DFT results

Task: estimate the PBEsol result for GaAl2As3 (Cm) (Cm configuration, 44% heteroatomic pairs).
Answer: configurational energy relative to the ordered Cm structure containing 39% unlike pairs 0.190 meV per atom